Compound, Symmetry, Case, Method, Result
Sc6CP2Se3, C2/m, "(11-2) surface, ending in Sc over Sc4CP2Se3", r²SCAN, "Sc surface-atom displacement along the outward normal, referenced to the slab center -0.36 Å"
ZrTi3Cu2, P4mm, "(100) surface, ending in half a plane of Ti2Cu over ZrTiCu", r²SCAN, "Ti surface-atom displacement along the outward normal, referenced to the slab center -0.16 Å; Cu surface-atom displacement along the outward normal, referenced to the slab center -0.24 Å"
CuFeO(PO4), Pnma, "(001) surface, ending in 2 O over Fe", r2SCAN+U, "O surface-atom displacement along the outward normal, referenced to the slab center 0.04 Å"
Na3GaB4O9, P21/m, "(001) surface, ending in GaO over 2 O", r²SCAN, "Ga surface-atom displacement along the outward normal, referenced to the slab center -0.68 Å; O surface-atom displacement along the outward normal, referenced to the slab center -0.30 Å"
ZnB₂O₄ (zinc metaborate), C2/c, "(110)-oriented surface, top layer O, then B", r²SCAN, "O surface-atom displacement along the outward normal, referenced to the slab center -0.05 Å"
Mg8 Pd2 Zn1, C2/m, "(201)-oriented surface, top layer Mg, then Mg and Mg", r²SCAN, "Mg surface-atom displacement along the outward normal, referenced to the slab center -0.28 Å"
C₄H₁₄Br₄N₂Pb, P1̄, "(1̄11)-oriented surface, top layer Br, then HBr", r2SCAN+rVV10, "Br surface-atom displacement along the outward normal, referenced to the slab center -0.38 Å"
Fe2 O5 Sr3, Immm, "(001)-oriented surface, top layer O, then Sr", r2SCAN+U, "O surface-atom displacement along the outward normal, referenced to the slab center -0.03 Å"
ScVPt2Sn2, Pmn21, "(010) surface, ending in ScSn over Pt", r²SCAN, "Sn surface-atom displacement along the outward normal, referenced to the slab center 0.08 Å; Sc surface-atom displacement along the outward normal, referenced to the slab center -0.01 Å"
Ba1 Ga4 Sr2, Immm, "(001)-oriented surface, top layer Sr, then Ga", r²SCAN, "Sr surface-atom displacement along the outward normal, referenced to the slab center 0.02 Å"
Ge3 Sb1 Se6, P2₁/m, "(102̄)-oriented surface, top layer Se, then SbSe₂", r2SCAN+rVV10, "Se surface-atom displacement along the outward normal, referenced to the slab center 0.03 Å"
BiSn3Se6, P21/m, "(001) surface, ending in Se over Bi", r2SCAN+rVV10, "Se surface-atom displacement along the outward normal, referenced to the slab center -0.24 Å"
Mg(ClO₄)₂ (magnesium perchlorate), P2₁/c, "(011)-oriented surface, top layer O, then half a layer of O, Cl and 2 O", r²SCAN, "O surface-atom displacement along the outward normal, referenced to the slab center -0.06 Å"
Ge4 S3 Se1, P1̄, "(1̄12)-oriented surface, top layer 2 S, then Se", r2SCAN+rVV10, "S surface-atom displacement along the outward normal, referenced to the slab center -0.07 Å"
Ba6O5F, C2/m, "(131) surface, ending in Ba6O5F over Ba6O5F", r²SCAN, "O surface-atom displacement along the outward normal, referenced to the slab center -0.23 Å; F surface-atom displacement along the outward normal, referenced to the slab center -0.16 Å"
half-Heusler MgPdSb, F4̄3m, "(110)-oriented surface, top layer MgPdSb, then MgPdSb", r²SCAN, "Mg surface-atom displacement along the outward normal, referenced to the slab center -0.17 Å; Pd surface-atom displacement along the outward normal, referenced to the slab center -0.15 Å; Sb surface-atom displacement along the outward normal, referenced to the slab center 0.07 Å"